| compound | system | method | remark | result |
|---|---|---|---|---|
| a-HfO2 slab with 6.7 surface OH per nm² | reaction O-H* + LaCp3 → O-La(C5H5)2* + CpH (LaCp3 = tris(cyclopentadienyl)lanthanum) at a full inhibitor layer of (dimethylamino)trimethylsilane (bound by SiMe3(NMe2) + H* → SiC3H9* + C2H7N; 2.5 per nm²), less one molecule per cell,, 10 Pa gas pressure, 1.19 nm² cell | transition-state theory on optB88-vdW//r²SCAN+rVV10 | not checked against measurements; one patch of a glass that a learned potential made; with estimated vibrations | Ea(from adsorbed state, 250 °C) in the Arrhenius rate law 1.03 eV; log10(k/s⁻¹) from the adsorbed state at 250 °C 3.2; log10 of the reverse rate constant in s⁻¹ at 250 °C 7.6; log10 of the reaction probability at 250 °C -1.8 |
| clean TiN(100) | reaction NiCp2 → Ni(C5H5)* + C5H5* (NiCp2 = bis(cyclopentadienyl)nickel) at a full inhibitor layer of butanethiol (bound by BuSH → C4H9S* + ½ H2; 5.6 per nm²), 10 Pa gas pressure, 1.78 nm² cell | transition-state theory on rev-vdW-DF2//r²SCAN+rVV10 | not checked against measurements; from a constrained structure, not a true saddle; the inhibitors move aside, over an unknown barrier; the reference layer relaxed to a lower form; with estimated vibrations | log10(k/s⁻¹) from the adsorbed state at 250 °C -51.9 |
| SiOCH, modeled as methylated amorphous SiO2 with 2.8 Si-CH3 and 1.4 OH per nm² | reaction O-H* + Si(OH)(OtBu)3 → O-Si(OH)(OtBu)2* + tBuOH (Si(OH)(OtBu)3 = tris(tert-butoxy)(hydroxy)silane) at a full inhibitor layer of (dimethylamino)trimethylsilane (bound by SiMe3(NMe2) + H* → SiC3H9* + C2H7N; 0.7 per nm²), lateral cell area: 1.45 nm² | rev-vdW-DF2//r²SCAN+rVV10 | not checked against measurements; one patch of a glass that a learned potential made; the slab may have a lower form | TS energy relative to separated reactants 1.16 eV; energy barrier with respect to the adsorbed state 2.04 eV; ΔETS, inhibited minus uninhibited surface, each at its best site 1.00 eV; energy of the adsorbed products relative to the separated reactants -0.15 eV; net reaction energy with reactants and products at infinite separation 0.07 eV |